Computed values

Q: What does LDA give for Y-doped anatase TiO2 with 4 Y substituting for Ti and 2 oxygen vacancies per 8 formula units (lowest arrangement found, stress-free, space group C2/c, the ideal anatase cell's axes a ≤ b) (remark: the same calculation in PBEsol on the r2SCAN+rVV10 structure missed its lab check; the anatase cell is probably only metastable; the anatase cell is partly reconstructed)?
A: The optical permittivity along a is 4.24, the optical permittivity along b is 4.27 and the optical permittivity along c is 4.38.

Q: What does PBEsol on r2SCAN+rVV10 geometries give for perovskite SrTiO3 with 1 Sc for Ti and 1 Nb for Ti in 4 formula units (lowest arrangement found, stress-free, space group P1, pseudocubic axes a ≤ b ≤ c) (remark: this method missed its lab check)?
A: The optical permittivity along a is 5.49, the optical permittivity along b is 5.49 and the optical permittivity along c is 5.59.

Task: estimate the PBEsol on r2SCAN+rVV10 geometries result for perovskite BaTiO3 with 5 Hf for Ti in 8 formula units (one quasi-random cell, stress-free, space group Amm2, pseudocubic axes a ≤ b ≤ c) (remark: this method missed its lab check).
Answer: optical permittivity along a 5.19, optical permittivity along b 5.05 and optical permittivity along c 5.05

Task: estimate the LDA result for rock-salt-structured MgO with Mg-site Be substitution (1 in 16 f.u.) ((111) film at +1% biaxial strain, space group Cm, pseudocubic axes a ≤ b ≤ c) (remark: the same calculation in PBEsol on the r2SCAN+rVV10 structure missed its lab check).
Answer: optical permittivity along a 3.15, optical permittivity along b 3.15 and optical permittivity along c 3.15

Q: What does LDA give for rutile TiO2 with 1 Ge for Ti in 8 formula units (stress-free, space group C2/m, the ideal rutile cell's axes a ≤ b) (remark: the same calculation in PBEsol on the r2SCAN+rVV10 structure missed its lab check)?
A: The optical permittivity along a is 6.94, the optical permittivity along b is 6.94 and the optical permittivity along c is 8.23.

Task: estimate the PBEsol result for perovskite LaAlO3 ((001) film at -3% biaxial strain, space group I4/mcm, pseudocubic axes a ≤ b) (remark: the same calculation in PBEsol on the r2SCAN+rVV10 structure missed its lab check).
Answer: optical permittivity along a 4.70, optical permittivity along b 4.70 and optical permittivity along c 4.95

Task: estimate the PBEsol result for RP Sr2HfO4 ((001) film at -2% biaxial strain, space group Pbca, the ideal Ruddlesden-Popper cell's axes a ≤ b) (remark: the same calculation in PBEsol on the r2SCAN+rVV10 structure missed its lab check).
Answer: optical permittivity along a 4.10, optical permittivity along b 4.10 and optical permittivity along c 4.10

Task: estimate the PBEsol on r2SCAN+rVV10 geometries result for rutile TiO2 with 2 Te for Ti in 8 formula units (one quasi-random cell, stress-free, space group Cm, the ideal rutile cell's axes a ≤ b) (remark: this method missed its lab check).
Answer: optical permittivity along a 7.31, optical permittivity along b 7.31 and optical permittivity along c 9.19